With HISS+SOC, we obtain for ordered InTe$_{0.5}$Se$_{0.5}$ (Cm, No. 8) a computed smallest direct gap of 1.763 eV.
With LAK, we obtain for C3 Hf2 Mo1 (P$\bar{3}$m1, No. 164) a density of states within about 0.2 eV of the Fermi level of 0.201 states/eV per atom.
Calculations on SrInSiH (P3m1) with MACE-MPA-0 (machine-learned potential) yield a formation energy of -0.33 eV per atom.
Calculations on Ga1 O8 V3 (Cm, No. 8) ([010] axis strained uniaxially by -3.6%) with HSE06 hybrid DFT yield a largest spin moment on one atom of 1.546 μB, an energy relative to the unstrained cell of 10.37 meV/atom and a uniaxial stress, positive in tension of -2.532 GPa.
With DFT (PBEsol), we obtain for Al1 Cu1 Pt1 (Ama2, No. 40) a formation energy of -0.59 eV per atom.
Calculations on Al1 Cu1 Se2 (P4$_2$/m, No. 84) (under biaxial strain of +2.25% in the (001) plane, other dimensions fixed) with SOGGA yield an energy relative to the unstrained cell of 2.190 meV/atom and a mean in-plane stress, positive in tension of 0.657 GPa.
With r2SCAN meta-GGA, we obtain for Co1 Fe1 Ga1 V1 (F$\bar{4}$3m, No. 216) (biaxially strained by +0.8% in the (001) plane) (remark: doubtful) a volume of 11.7 Å³ per atom.
With r2SCAN meta-GGA, we obtain for Ag4 Al1 (C2/m, No. 12) a density of states within about 0.2 eV of the Fermi level of 0.272 states/eV per atom, a Drude plasma energy (mean over directions) of 8.339 eV and a resistivity times mean free path, ρλ (mean over directions) of 9.403 10⁻¹⁶ Ω m².